Calculated properties

Compound, Space group, Theory, Remark, Mixing energy relative to Pt₃NiS₈ and Pd₃NiS₈ in the R3̄m structure [meV atom⁻¹]
NiPtPd₂S₈, "C2/m, No. 12", N12, doubtful: it includes the strain energy of another functional's geometry, -0.465